Task: estimate the ωB97X-D3(BJ) result for the encounter complex for gas-phase conversion of WBr5 and Al(C2H5)3 into W(C2H5)Br4 and Al(C2H5)2Br by ligand exchange (doublet).
Answer: Al-Br bond distance (bond that forms during the reaction) 2.70 angstrom and Mayer bond order of the Al–Br bond formed in the reaction 0.30